Computed values

Compound & Theory & Remark & Density ρ [g cm⁻³] & Modulus of elasticity [GPa] & Mean coordination number (MCN) & avg. bond length [Å] & ΔE$_{form}$ [eV/atom] \\
\hline
melt-quenched amorphous Ge$_7$Sb$_{32}$Se$_{61}$ & r2SCAN+rVV10 & a learned potential made the glass & 5.010 & 17.7 & 2.56 & 2.586 & -0.201 \\